DFT results

Calculations on hexagonal RuKO3 in P63/mmc with r²SCAN yield a ΔHf of -1.4 eV/atom. Calculations on tetragonal BeLi2GeO4 in I-4 with PBE0 yield a magnetic moment per atom of 0.0 μ_B/atom.